First-principles data

1. Cl diffusion along the Σ27 (115)[1-10] symmetric tilt grain boundary in fcc Cu: DFT (PBEsol) (remark: the same calculation in r2SCAN missed its lab check) excess energy of Cl on a substitutional site over the most favorable Cl configuration there 0.00 eV, energy of the Cl–vacancy pair on the Cu lattice sites above the Cl ground-state configuration there 0.40 eV, interstitial or interstitialcy Cl defect energy, with the most stable Cl state there as zero 0.68 eV